DFT-r2SCAN gives the (111) surface of BaSr2PbF8 in I4/mmm a surface formation energy of 0.45 J/m^2.
r2SCAN+rVV10 predicts that the (100) surface of Al2Ca6O in C2/m has a surface formation energy of 0.75 J/m^2.
DFT-r2SCAN gives the (100) surface of Pd7Se4 in P2_12_12 a surface formation energy of 0.92 J/m^2.
r2SCAN+rVV10 predicts that the (11-20) surface of SnIr2Sb in P-6m2 has a surface formation energy of 1.74 J/m^2.
DFT-r2SCAN gives the (131) surface of Zr2SeS2 in C2/m a surface formation energy of 0.56 J/m^2.
DFT-r2SCAN predicts that the (01-11) surface of MgBaO2 in P3_121 has a surface formation energy of 1.08 J/m^2.
DFT-r2SCAN predicts that the (0001) surface of AlNiHf in P-62m (spin polarisation off) has a surface formation energy of 2.29 J/m^2.
r2SCAN+rVV10 gives the (131) surface of GaPt4BaGe in Cmmm a surface formation energy of 1.18 J/m^2.